At the r2SCAN level, a freestanding (111) thin film (t = 0.73 nm) of Mo (molybdenum) (Im-3m) (8 atomic layers, with 5.8 F atoms/nm² adsorbed in an ordered layer on the top face, 300 K, current along [10-1], by projection on atomic spheres) shows a G_layer/G_total (ballistic, layer 6 from the top) of 17.6 %, a G_layer/G_total (ballistic, layer 7 from the top) of 17.4 % and a G_layer/G_total (ballistic, layer 8 from the top) of 16.8 %.

According to r2SCAN, a free-standing 3.1 nm thick (100) film of CoSi2 (Fm-3m) (23 atomic layers, both faces Si-terminated, 300 K, current along [011], by projection on atomic spheres) has a ballistic conductance projected onto layer 1 from the top (Si), normalised to the total of 4.3 %, a ballistic conductance projected onto layer 2 from the top (Co), normalised to the total of 8.3 %, a ballistic conductance projected onto layer 3 from the top (Si), normalised to the total of 1.6 %, a ballistic conductance projected onto layer 4 from the top (Co), normalised to the total of 5.8 %, a ballistic conductance projected onto layer 5 from the top (Si), normalised to the total of 1.6 % and a ballistic conductance projected onto layer 6 from the top (Co), normalised to the total of 6.4 %.

According to r2SCAN, an isolated [100] nanowire with a diameter of 1.17 nm, made of RuAl (ruthenium aluminide) (Pm-3m) (24 atoms per repeat, as Al12Ru12, 300 K, current along the wire, by projection on atomic spheres) (remark: magnetic here, unlike the bulk, perhaps spuriously; functionals differ widely on its moments) has a fraction of the ballistic conductance carried by undercoordinated atoms of 71.0 %.

According to r2SCAN, an isolated [111] nanowire with a diameter of 0.93 nm, made of Al3Sc (scandium trialuminide) (Pm-3m) (28 atoms per repeat, as Al21Sc7, 300 K, current along the wire, by projection on atomic spheres) (remark: magnetic here, unlike the bulk, perhaps spuriously; another spin state competes; the k-mesh may miscount a channel) has a fraction of the ballistic conductance carried by undercoordinated atoms of 86.0 %.

At the r2SCAN level, a freestanding (001) thin film (t = 1.77 nm) of NbAs (niobium arsenide) (I41md) (12 atomic layers, unlike faces with the top one Nb-terminated, with 8.3 H atoms/nm² adsorbed in an ordered layer on the top face, 300 K, current along the less conductive in-plane <100> axis, by projection on atomic spheres) (remark: magnetic here, unlike the bulk, perhaps spuriously; functionals differ widely on its moments) shows a ballistic conductance projected onto layer 6 from the top (As), normalised to the total of 2.0 %, a ballistic conductance projected onto layer 7 from the top (Nb), normalised to the total of 12.5 %, a ballistic conductance projected onto layer 8 from the top (As), normalised to the total of 1.5 %, a ballistic conductance projected onto layer 9 from the top (Nb), normalised to the total of 10.0 %, a ballistic conductance projected onto layer 10 from the top (As), normalised to the total of 2.4 % and a ballistic conductance projected onto layer 11 from the top (Nb), normalised to the total of 13.2 %.

According to r2SCAN, a freestanding (0001) thin film (t = 0.8 nm) of MoP (molybdenum phosphide) (P-6m2) (5 atomic layers, both faces Mo-terminated, with 5.5 H atoms/nm² adsorbed in an ordered layer on the top face, 300 K, current along [11-20], by projection on atomic spheres) (remark: magnetic here, unlike the bulk, perhaps spuriously; functionals differ widely on its moments) has a G_ads/G_total (ballistic, adsorbed H) of 0.2 %, a ballistic conductance projected onto layer 1 from the top (Mo), normalised to the total of 35.8 %, a ballistic conductance projected onto layer 2 from the top (P), normalised to the total of 1.1 %, a ballistic conductance projected onto layer 3 from the top (Mo), normalised to the total of 30.1 %, a ballistic conductance projected onto layer 4 from the top (P), normalised to the total of 1.2 % and a ballistic conductance projected onto layer 5 from the top (Mo), normalised to the total of 31.6 %.